Simulation summary

| formula | symmetry | system | theory | remark | result | lab value |
|---|---|---|---|---|---|---|
| Mg2SiO4 | Fd-3m | Bi substituting for Mg, 6.25% Bi | DD-r2SCANH | doubtful | calculated widest gap near the Fermi level 3.533 eV | undoped Mg2SiO4 (forsterite, Pnma): band gap = 8.4 eV (single crystal) |
| D019 InTi₃ | P6₃/mmc | substitutional cadmium on the indium site, 1 in 6 | GGA-PBEsol | - | substitution energy 0.80 eV | - |
| Bi₂InSSbTe₅ | Pm | - | r2SCAN+D3(BJ) | - | mean distance from Sb to its 6 nearest neighbours 3.078 Å; mean distance from In to its 6 nearest neighbours 2.929 Å | - |
| Cu₆Pt | I4/mmm | neutral platinum monovacancy, 35-atom cell | HSE | - | density of states within about 0.4 eV of the Fermi level 0.249 states/eV per atom | - |
| WIr2In | P4/mmm | - | r2SCAN+SOC | - | volume 15.8 Å³ per atom | - |
| Hf₂IrSi₂ | - | slab model of the (100) surface, about 8 Å thick (on the ordered crystal's own axes), with Ni for the outermost Ir | GGA-PBEsol | - | density of states within about 0.2 eV of the Fermi level 0.822 states/eV per atom | - |
| As₆NPSn₄Zn₄ | P1 | - | GGA-PBEsol | - | energy of mixing from Zn2Sn2PAs3 and Zn2Sn2NAs3 in the C2 structure 13.63 meV/atom | - |
| CoAsS | P213 | - | revTPSS | doubtful: it includes the strain energy of another functional's geometry | energy of formation -0.47 eV per atom | - |
| AgBaMg(0 0 1) surface | Pnma | 13.5 Å film | HSE | - | work function 2.25 eV | - |
| Ge₂Sn | I4₁/amd | substitutional indium on the tin site, 1 in 10 | r2SCAN+rVV10 | - | substitution energy 0.27 eV | - |
| Cs2Cd2Br5Cl | I4/mmm | - | LAK | - | volume 34.2 Å³ per atom | - |
| Ba3Zn4Ge2 | C2/m | (010) surface, 4.4 Å film | GGA-PBEsol | - | density of states within about 0.2 eV of the Fermi level 0.442 states/eV per atom | - |
| La₂Te₅ | P2₁/m | substitutional phosphorus on the tellurium site (site 5 of 5), 1 in 20 | MVS | - | density of states within about 0.4 eV of the Fermi level 0.192 states/eV per atom | - |
| FeN₂Sr(1 1 0) surface | P2₁/c | 8.8 Å film | r2SCAN+rVV10 | - | density of states within about 0.2 eV of the Fermi level 0.519 states/eV per atom | - |
| HNa₂PZn(1 0 0) surface | P2₁/m | 12.0 Å film | HSE | - | electron affinity 0.92 eV | - |
| Cl₁₀K₄ORe₂ | Fmmm | substitutional aluminum on the rhenium site, 1 in 4 | GGA-PBEsol | not the ground state | substitution energy -3.66 eV | - |
| Ti2WSi2 | - | (101) film, about 11 Å thick (on the ordered crystal's own axes), with Hf for the outermost Ti | GGA-PBEsol | - | density of states within about 0.2 eV of the Fermi level 0.520 states/eV per atom | - |
| Al₃Ge₂Sc₃Zn(101̄0) surface | P6̄2m | 5.9 Å film | DFT-LDA | - | density of states within about 0.2 eV of the Fermi level 0.404 states/eV per atom | - |
| BaLu₂O₄ | I4₁/amd | substitutional sulfur on the oxygen site, 1 in 16 | r2SCAN+D3(BJ) | doubtful: it includes the strain energy of another functional's geometry | substitution energy 2.31 eV | - |
| Ca2Rh3Al | R-3m | neutral Rh-on-Al antisite, 24-atom cell, from the pure elements | r²SCAN | - | defect formation energy 1.43 eV | - |
| BaPtZn₃(0 1 0) surface | Cmc2₁ | 18.0 Å film | GGA-PBEsol | doubtful: the cells may differ in a second way, such as a distortion that only some of them made, so their differences needn't come from the stated change | surface energy 0.61 J/m² | - |
| Al₂BiP | I4̄2d | substitutional carbon on the phosphorus site, 1 in 8 | r2SCAN+SOC | - | substitution energy 1.98 eV | - |
| BaMgO₂(0 1 0) surface | Pnma | 8.7 Å film | HSE | - | calculated smallest direct gap 3.250 eV | - |
| B₂F₈Mg | C2/m | - | rVV10 | - | calculated smallest direct gap 7.976 eV | - |